r2SCAN+rVV10 gives a Cl atom (bonded to B, and to Hf of the surface) of intact adsorbed BCl3 on hydroxylated monoclinic HfO2(001) surface (7.6 bridging OH/nm²) (adsorbed at a surface density of 0.95 × 10¹⁴ per cm²) a Cl–B bond length of 1.97 Å, a r(Cl_ads–Hf_surf) of 2.73 Å and a height above the topmost non-hydrogen atom of the adsorbate-free surface of 1.5 Å.